Computed values

| compound | symmetry | system | theory | remark | result |
|---|---|---|---|---|---|
| PdAuAgIn intermetallic | I-4m2 | biaxial ε$_{∥}$ = -3.6%, (100) plane | SevenNet-0 (machine-learned potential) | without LO-TO splitting | highest zone-center phonon frequency 148 cm-1 |
| rhombohedral InGaAl2N4 | R-3m, #166 | +2% biaxial strain in (0001), no Poisson relaxation | r2SCAN meta-GGA | - | calculated smallest direct gap 2.765 eV |